BaZn(PO₄)F in Pna2₁ | r2SCAN | magnetic moment 0.0 μB per atom
TaAu₂ in I4/mmm, compare: mixture | RPBE against the same mixture relaxed again | energy in RPBE above the mixture of its competing phases 10 meV per atom